Simulation summary

We ran HSE06@PBE on Rb2AgInF6 (space group Fm-3m) (on the lattice of Cs2AgInF6) and found that its calculated band gap is 3.7 eV.

When monoclinic GaAl5P6 (space group Cm) (under uniaxial strain of -0.8% in the [010] direction) is calculated with PBEsol, the calculated band gap is 1.4 eV.